DFT results

When Sr5CaSe6 (010) (space group C2/m, #12) (top layer Sr2Se2, then SrCaSe2, from the bulk band edges) is calculated with hybrid DFT (HSE06), the valence band maximum below the vacuum level is 5.0 eV.

We ran hybrid DFT (HSE06) on Zn2Mo3O8 (10-10) (space group P6_3mc, #186) (top layer half a plane of O, then O, from the bulk band edges) and found that its valence band maximum below the vacuum level is 6.3 eV. As measured, Zn2Mo3O8 (P63mc) has an ionisation energy of 6.3 eV (polycrystalline film, unintentionally n-type).

We ran hybrid DFT (HSE06) on La3BiO3 (10-2) (space group C2/m, #12) (top layer 2 O, then O, from the bulk band edges) and found that its valence band maximum below the vacuum level is 3.1 eV.

We ran r²SCAN+rVV10 on Rb2Se3 (010) (space group Cmc2_1, #36) (top layer Se, then 2 Se, from the bulk band edges) and found that its valence band maximum below the vacuum level is 4.8 eV.